Simulation summary

DFT-PBE predicts that ScTaO4 (P-4m2) has a calculated smallest valence-to-conduction band gap at the same k-point of 3.020 eV. HSE06@PBE predicts that Al2PAs (R3m) (-1.5% biaxial strain in the (0001) plane) has a calculated smallest valence-to-conduction band gap at the same k-point of 2.966 eV.